Calculated properties

Crystal  Case  Method  Remark  Result
Ge  Bi–F complex (Bi_Ge–Fᵢ)  DFT-r2SCAN  -  complex binding energy (Bi_Ge[+] + Fᵢ[-] ⇌ (Bi_Ge–Fᵢ)[0], energy released on pairing) 0.48 eV
HfO₂  Li diffusing interstitially, monoclinic, q = +1  RPA+ on HSE06's orbitals  this method missed its lab check  energy barrier for diffusion within the (1 0 0) plane 1.29 eV